With r2SCAN+rVV10, we obtain for a Co atom (bonded to 5 C, and to Si of the surface; one of 2 alike) of intact adsorbed dicobalt hexacarbonyl tert-butylacetylene on pristine C54 TiSi₂(001) (coverage 0.64 per nm²) (remark: the thin slab distorts; the surface is metastable, as it has a lower form; partly dissociated, with a bond stretched by over 18%) a shortest bond length Co-C of 1.76 Å, a longest bond length Co-C of 2.03 Å, a bond length Co-Si (to the surface) of 2.36 Å and a height above the adsorbate-free surface's top heavy atom of 2.1 Å.